First-principles data

- SbOF (#19): r2SCAN+D4 chain binding energy 240 meV/Å
- SO₂Cl₂(100) (#43): r2SCAN+rVV10 ionisation energy 8.5 eV